Simulation summary

- Cd1 Pb2 Se4 Sn1 (space group R3m): SCAN theoretical lowest direct bandgap 0.511 eV
- LaSc6InN8 (space group C2/m): HSE06 theoretical lowest direct bandgap 0.661 eV
- Hg1 S3 Se2 Zn4 (space group I-4m2): HSE06 theoretical lowest direct bandgap 1.914 eV
- Pb3Si3N8 (space group P-6), -0.8% biaxial strain in the (0001) plane: GW (G0W0@r²SCAN) theoretical lowest direct bandgap 1.247 eV
- Al1 H6 K1 Ru1 (space group P312): HSEsol theoretical lowest direct bandgap 3.343 eV
- Cl1 Ge1 H3 (space group Cmc21), at 1 GPa: rev-vdW-DF2 theoretical lowest direct bandgap 4.488 eV
- B1 Ga1 N2 (space group P-6m2), at 4 GPa: HSE06+D3 theoretical lowest direct bandgap 2.916 eV
- S3 Se2 Te1 Zn6 (space group R3m), sheared by +1.5% between the [0001] and [1-100] axes: HSE06 theoretical lowest direct bandgap 1.262 eV, elastic strain energy 0.409 meV atom⁻¹, stress in shear 0.386 GPa